Computed values

With MACE-MPA-0 (machine-learned potential), we obtain for Au3Ag4 (space group Immm) (remark: without LO-TO splitting) a top zone-centre optical mode of 137 cm^-1.
Calculations on A15 Ti3Pd with HISS+SOC (remark: without LO-TO splitting) yield a top zone-centre optical mode of 294 cm^-1.